Calculated properties

crystal & symmetry & case & theory & remark & result \\
\hline
trigonal In3Al3Sb2As4 & No. 156 & 2 GPa & DFT-HSE06 & - & a 4.240 Å; c-axis lattice parameter 20.73 Å; mass per unit volume 4.982 g/cc; average distance from each atom to its closest neighbor 2.544 Å; shortest center-to-vertex distance in the Al coordination polyhedron 2.429 Å; maximum distance from Al to its first-shell neighbors 2.635 Å \\
trigonal CsGaCdBr6 & No. 149 & - & DFT (LDA) & - & volume per atom 34 Å3/atom \\
orthorhombic GaAl5P3Bi3 & No. 25 & - & DFT-PBEsol & - & G_H 30.46 GPa; aggregate Young's modulus Y (VRH) 77.73 GPa; polycrystalline Poisson's ratio ν (Hill average) 0.276; polycrystalline P-wave velocity 4.418 km s⁻¹; polycrystalline transverse sound velocity 2.458 km s⁻¹; elastic Debye temperature θ_D 277.3 K \\
tetragonal BaGa3Si & No. 107 & - & DFT-HSE06 & - & E_form -0.4 eV per atom \\
KLiMgTe2 & Cm & - & DFT-HSE06 & - & calculated band gap E_g 2.6 eV \\
triclinic CuAgIn2Se2Te2 & No. 1 & shear strain of +0.75% between the [010] and [100] directions & DFT-r2SCAN & - & average distance from each atom to its closest neighbor 2.549 Å; shortest center-to-vertex distance in the In coordination polyhedron 2.630 Å; maximum distance from In to its first-shell neighbors 2.823 Å \\
AuSeCl & P-1 & - & DFT (LDA) & - & G_H 11.86 GPa; aggregate Young's modulus Y (VRH) 31.45 GPa; polycrystalline Poisson's ratio ν (Hill average) 0.326 \\
trigonal MgScTa & No. 156 & - & PET-MAD-S 1.6 (machine-learned potential) & - & lowest optical phonon frequency at Γ (imaginary shown as negative) 98.45 cm-1 \\
monoclinic TaVGa2 & No. 6 & - & RPA@r²SCAN & doubtful: the cell and its end members may not have kept one structure & energy relative to the composition-weighted average of TaGa and VGa in their Cmcm forms 69.60 meV/atom \\
tetragonal ordered Mg0.5Zn0.5O & No. 141 & 5 GPa & PET-OMAD-S (machine-learned potential) & - & directionally averaged lattice thermal conductivity κ_L at 300 K 15.36 W/(m K); lattice thermal conductivity perpendicular to the c axis at 300 K 15.15 W/(m K); κ_ph ∥ c at 300 K 15.78 W/(m K); isotropic average of the lattice thermal conductivity tensor at 300 K in the absence of isotopic disorder 15.60 W/(m K) \\
trigonal Hf2TaSe4Te2 & No. 156 & +0.5% strain applied along the [1-100] axis & rVV10 & - & lowest optical phonon frequency at Γ (imaginary shown as negative) 17.90 cm-1 \\
tetragonal Hf2Zr8CuAu & No. 139 & - & DFT-HSE06 & - & calculated band gap E_g 0.0 eV \\
trigonal ordered MgS0.5Te0.5 & No. 156 & 2 GPa & DFT-r2SCAN & - & lowest optical phonon frequency at Γ (imaginary shown as negative) 63.17 cm-1; directionally averaged lattice thermal conductivity κ_L at 300 K 11.74 W/(m K); lattice thermal conductivity perpendicular to the c axis at 300 K 12.74 W/(m K); isotropic average of the lattice thermal conductivity tensor at 300 K in the absence of isotopic disorder 12.29 W/(m K) \\
orthorhombic InAlPSb & No. 25 & -3% biaxial strain parallel to (001) & DFT-r2SCAN & - & volume per atom 26 Å3/atom \\
orthorhombic RuGa2 & No. 70 & 3 GPa & PET-OMat-S (machine-learned potential) & - & volume per atom 14 Å3/atom \\
orthorhombic AgZrZnSn & No. 47 & - & DFT-r2SCAN & - & E_form -0.3 eV per atom \\
Mg6SiAl & P4/mmm & - & DFT-PBEsol & - & volume per atom 20 Å3/atom \\
tetragonal RbIF & No. 139 & - & DSH & - & calculated band gap E_g 4.2 eV \\
NbW4VC6 & P-6m2 & - & DFT-r2SCAN & doubtful & e-ph resistivity at 300 K (I ∥ c) 181.7 μΩ·cm; electron-phonon mass enhancement parameter λ 0.481 \\
Sc4NiIr3 & I4/mmm & - & DFT-HSE06 & - & calculated band gap E_g 0.0 eV \\
trigonal WTiS2Se2 & No. 156 & - & r²SCAN+D3(BJ) & - & mass per unit volume 6.340 g/cc; average distance from each atom to its closest neighbor 2.456 Å; a 3.308 Å; c-axis lattice parameter 12.54 Å; ⟨d_NN⟩ (Ti site, 6-fold coordination) 2.473 Å \\
orthorhombic RbKPdBr4 & No. 47 & 6 GPa & DFT (LDA) & - & calculated band gap E_g 0.6 eV \\
orthorhombic SrRhO3 & No. 74 & - & r²SCAN+D3(BJ)-ATM & - & volume per atom 12 Å3/atom \\
W3Mo2C5 & P-6m2 & - & DFT-r2SCAN & - & average DOS within approximately ±0.2 eV of the Fermi level 0.162 states/eV per atom \\